First-principles data

(CH$_3$)$_3$CNH(ads) on HfN(100) with Hf/N termination by optB88-vdW//rev-vdW-DF2 (remark: the same calculation in rev-vdW-DF2 missed its lab check; the program warned about an electronic state) → formation energy taking CH$_4$(g), NH$_3$(g) and H$_2$(g) as reference states 1.07 eV
aqueous half-reaction [Fe(H2O)6]³⁺ + e⁻ ⇌ [Fe(H2O)6]²⁺ by LC-ωPBE-D3(BJ)/SMD//B3LYP-D4 with no outer waters and a literature proton hydration energy (remark: the same calculation in ωB97M-V/SMD missed its lab check; the method's mean absolute error on like measurements is 0.44 V) → E⁰ vs. standard hydrogen electrode 1.95 V